AuRhS2 (C2/m) by r2SCAN => ΔEf -0.42 eV/atom
Bi2SiO5 (Cmc21) by r²SCAN, averaged at 300 K => avg. mh* 1.57 mₑ
BaBiI (I4/mmm) by r²SCAN+rVV10 => ΔEf -1.50 eV/atom
K2Te6Tl (I4/mmm) by r²SCAN+rVV10 => α_sol (flat surface) 32 %, plasmonic figure of merit −ε′/ε″ at 633 nm 7.60, R at 633 nm 70 %, luminous transmittance in daylight (10 nm film) 81 %, variation of reflectance R with polarisation at 633 nm 77 points
SSeSn (R-3m), temperature: 300 by Boltzmann equation in r²SCAN+rVV10 => r2SCAN BTE lattice thermal conductivity at 300 K, averaged over x, y and z 7.84 W/mK, κ_lat along the lowest-conductivity axis (T = 300 K, BTE, r²SCAN) 0.68 W/mK, highest-to-lowest directional ratio of lattice thermal conductivity κl at 300 K obtained by solving the BTE with r2SCAN force constants 16.79, mean relative phonon linewidth at 300 K (BTE, r2SCAN) 1.8 %, coherence fraction κC/(κP + κC) at 300 K from r2SCAN BTE calculations 2 %
Ca2BN2(N3) (R-3m) by r2SCAN => calculated density 2.17 g cm⁻³, energy relative to competing phases 35 meV atom⁻¹, energy of cohesion 5.14 eV/atom
PdTe (palladium monotelluride) (Fm-3m) by PBEsol => net spin moment 0.00 μB per atom
KMo2O9V (Cm) by r2SCAN => net spin moment 0.00 μB per atom